Calculated properties

crystal	symmetry	system	theory	frequency below which heat is carried in 100 nm grains (50%) [cm-1]	frequency below which heat is carried in 100 nm grains (90%) [cm-1]
perovskite NdCrO3	-	absolute temperature 600 K	r²SCAN+U	73	303
YAg2InO4	P-3m1	absolute temperature 600 K	r²SCAN	100	244